Calculated properties

rev-vdW-DF2 run on Fe-Co-Pt-Ni compound Fe2CoPt6Ni3 (space group C2/m, No. 12) (remark: doubtful: it includes the strain energy of another functional's geometry) finished: energy relative to the composition-weighted average of FePt2Ni and CoPt2Ni in their P4/mmm forms = 5.042 meV atom⁻¹